hcp Sn (space group P63/mmc), (0001) surface, 5.3 Å film by HSE12 (remark: doubtful: it includes the strain energy of another functional's geometry) → surface energy γ 0.27 J m⁻² [expt.: Sn (I41/amd): mean surface energy 0.685 J/m² (at the melting point)]
Al3B2P4As(010) slab (space group Cm, monoclinic), thickness t = 3.6 Å by HISS+SOC (remark: doubtful: it includes the strain energy of another functional's geometry) → surface energy γ 0.74 J m⁻²
TaVO5(100) slab (space group P4/n, tetragonal), thickness t = 13.6 Å by MS1 (remark: doubtful: it includes the strain energy of another functional's geometry) → surface energy γ 0.69 J m⁻²
LiCdBO3(110) slab (space group P-1, triclinic), thickness t = 8.8 Å by PBEsol → surface energy γ 0.96 J m⁻²
SrNiAl2 (space group R3m), (11-20) surface, 4.2 Å film by r2SCAN+rVV10 → surface energy γ 1.19 J m⁻²
CoAsTe(001) slab (space group P213, cubic), thickness t = 14.8 Å by PBEsol → surface energy γ 1.02 J m⁻²
RbCdGeAs2 (space group P-1), (010) surface, 15.6 Å film by LDA (remark: doubtful: it includes the strain energy of another functional's geometry) → surface energy γ 0.36 J m⁻²
MnNi2Zn(110) slab (space group Fm-3m, cubic), thickness t = 8.0 Å by HISS (remark: doubtful: it includes the strain energy of another functional's geometry) → surface energy γ 1.63 J m⁻²
MoCr4(100) slab (space group I4/m, tetragonal), thickness t = 9.7 Å by r2SCAN+rVV10 (remark: doubtful: it includes the strain energy of another functional's geometry) → surface energy γ 3.69 J m⁻²
ordered Cd0.5Zn0.5S(100) slab (space group P-4m2, tetragonal), thickness t = 9.8 Å by r2SCAN → surface energy γ 0.49 J m⁻²
FePd2Cu(110) slab (space group P4/mmm, tetragonal), thickness t = 3.8 Å by optPBE-vdW (remark: doubtful: it includes the strain energy of another functional's geometry) → surface energy γ 1.69 J m⁻²
Cs2Rh2NiS4 (space group Fmmm), (110) surface, 7.6 Å film by r2SCAN → surface energy γ 0.86 J m⁻²
Sc4SnBiN2(11-20) slab (space group P-6m2, hexagonal), thickness t = 8.3 Å by HSE06 (remark: doubtful: it includes the strain energy of another functional's geometry) → surface energy γ 1.25 J m⁻²
BaPtGa3(100) slab (space group I4mm, tetragonal), thickness t = 6.7 Å by r2SCAN+D3(BJ)+SOC (remark: doubtful: it includes the strain energy of another functional's geometry) → surface energy γ 1.06 J m⁻²
Sc4BBr3Cl2 (space group C2/m), (010) surface, 3.6 Å film by MACE-MPA-0 (machine-learned potential) → surface energy γ 0.64 J m⁻²
Gd2CoAl4Ge2(101) slab (space group I4/mmm, tetragonal), thickness t = 8.0 Å by vdW-DF2 (remark: doubtful: it includes the strain energy of another functional's geometry) → surface energy γ 1.04 J m⁻²
BaBiS2F(100) slab (space group P4/nmm, tetragonal), thickness t = 8.4 Å by vdW-DF3-opt1 (remark: doubtful: it includes the strain energy of another functional's geometry) → surface energy γ 0.50 J m⁻²
RhAsS(010) slab (space group Pca21, orthorhombic), thickness t = 17.3 Å by HSE06 → surface energy γ 1.60 J m⁻²
TaFeGe(11-20) slab (space group P63mc, hexagonal), thickness t = 6.1 Å by PBEsol (remark: doubtful) → surface energy γ 2.42 J m⁻²
ordered Sn0.5Ge0.25Si0.25O2(100) slab (space group Imm2, orthorhombic), thickness t = 9.7 Å by HSEsol (remark: doubtful: it includes the strain energy of another functional's geometry) → surface energy γ 1.12 J m⁻²
Mg2Ge(10-10) slab (space group P-62m, hexagonal), thickness t = 18.5 Å by PBEsol → surface energy γ 0.91 J m⁻²
BaMg3Ga2(110) slab (space group C2/m, monoclinic), thickness t = 8.8 Å by MS1 (remark: doubtful: it includes the strain energy of another functional's geometry) → surface energy γ 0.84 J m⁻²
ZrTa5Mo6 (space group Immm), (001) surface, 6.8 Å film by HSE06 (remark: doubtful: it includes the strain energy of another functional's geometry) → surface energy γ 3.04 J m⁻²
Ba4TeI4(110) slab (space group C2/m, monoclinic), thickness t = 9.2 Å by PBEsol → surface energy γ 0.44 J m⁻²
MgPd2(001) slab (space group Pnma, orthorhombic), thickness t = 12.2 Å by HISS (remark: doubtful: it includes the strain energy of another functional's geometry) → surface energy γ 1.45 J m⁻²
WMo3C4 (space group Pmn21), (100) surface, 4.3 Å film by PET-OMAD-S (machine-learned potential) → surface energy γ 3.74 J m⁻²
TaPdZn2 (space group P4/mmm), (110) surface, 8.1 Å film by HSE12 (remark: doubtful: it includes the strain energy of another functional's geometry) → surface energy γ 1.82 J m⁻²
YAgSnTe3 (space group P21/m), (110) surface, 7.6 Å film by PBEsol → surface energy γ 0.39 J m⁻²
CaZnSbH(11-20) slab (space group R3m, rhombohedral), thickness t = 8.6 Å by mBEEF (remark: doubtful: it includes the strain energy of another functional's geometry) → surface energy γ 0.48 J m⁻²
antifluorite Rb2O (space group Fm-3m), (110) surface, 19.0 Å film by TM (remark: doubtful: it includes the strain energy of another functional's geometry) → surface energy γ 0.34 J m⁻²
NbW4 (space group C2/m), (100) surface, 6.5 Å film by r2SCAN → surface energy γ 3.87 J m⁻²
ordered MgZr0.5Ti0.5(110) slab (space group P4mm, tetragonal), thickness t = 4.2 Å by PBEsol → surface energy γ 1.27 J m⁻²